{"compound": "3C-SiC", "space_group": "F-43m", "system": "Ir replacing Si, charge +1, defect conc. 1E20 cm-3, w/o free-carrier scattering", "method": "r2SCAN + T-matrix and Boltzmann transport", "remark": "this method missed its lab check on dopants that give free carriers; the defect's scattering is probably a little low", "lattice thermal conductivity suppression (1 − κL/κL,0) at 300 K [%]": 65, "300 K thermal resistivity rise due to defects [m K/kW]": 3.7}